Within r²SCAN+rVV10, trigonal Cl6 Ga1 Rb1 Zr1 [P-31c] is found to have an electron mass (in the ab plane) of 18 m_e and an electron mass (along c) of 23 m_e. Within r²SCAN+rVV10, rhombohedral Bi2 Ge1 Te4 [R-3m] is found to have an electron mass (in the ab plane) of 0.13 m_e and an electron mass (along c) of 0.48 m_e. Within r2SCAN, monoclinic C2 K1 N3 [P21/c] is found to have an electron mass (at 2° from the normal to the bc plane) of 9.0 m_e and an electron mass (at 2° from c) of 30 m_e. Within r²SCAN+rVV10, KTl3In2Br6 [C2/m] is found to have an electron mass (at 14° from [10−1]) of 0.37 m_e and an electron mass (across that direction) of 0.41 m_e. Within r²SCAN+U, monoclinic F8 Ge1 Ni2 [C2/m] is found to have an electron mass (along b) of 3.5 m_e, an electron mass (at 9° from c) of 5.5 m_e and an electron mass (at 9° from the normal to the bc plane) of 21 m_e. Within r2SCAN, monoclinic Cs3 Na1 O8 Tc2 [C2/m] is found to have an electron mass (along b) of 7.4 m_e, an electron mass (at 2° from c) of 19 m_e and an electron mass (at 2° from the normal to the bc plane) of 39 m_e. Within r²SCAN+rVV10, monoclinic Cl1 O6 Sb3 Te1 [Cm] is found to have an electron mass (along b) of 0.43 m_e, an electron mass (at 4° from a) of 1.4 m_e and an electron mass (at 4° from the normal to the ab plane) of 10 m_e. monoclinic Ca1 Li2 Np1 Te4 [P2/m] was studied in r²SCAN+rVV10, where its electron mass (along [10−1]) equals 1.4 m_e, its electron mass (at 2° from [101]) equals 3.7 m_e and its electron mass (along b) equals 19 m_e. Within r2SCAN, monoclinic Nb2 O5 [C2] is found to have an electron mass (at 14° from the normal to the ab plane) of 0.84 m_e, an electron mass (along b) of 1.2 m_e and an electron mass (at 14° from a) of 2.3 m_e. In experiments on Nb2 O5 (α), the electron mass is 4 m_e (oxygen-deficient, n-type, Seebeck effect). triclinic C14H12MnN2O4S [P-1] was studied in r²SCAN+rVV10, where its electron mass (at 10° from b) equals 3.9 m_e and its electron mass (at 17° from the normal to the bc plane) equals 16 m_e. rhombohedral As3 Hf2 K1 O12 [R-3c] was studied in r2SCAN, where its electron mass (in the ab plane) equals 0.53 m_e and its electron mass (along c) equals 0.62 m_e. Within r²SCAN+U, monoclinic Mn1 O12 P3 Sr1 Ti1 [Cc] is found to have an electron mass (at 5° from the normal to the bc plane) of 0.74 m_e, an electron mass (at 5° from c) of 3.6 m_e and an electron mass (along b) of 5.0 m_e.